formula, space group, functional, valence-band spin splitting Δ_v [meV], valence-band spin-splitting constant [eV Å], CB spin splitting [meV], spin-splitting parameter α of the conduction band [eV Å]
calcium magnesium niobium oxide (Ca₃MgNb₂O₉), P2₁/c, r2SCAN + spin-orbit coupling, 0.00, 0.00, 0.00, 0.00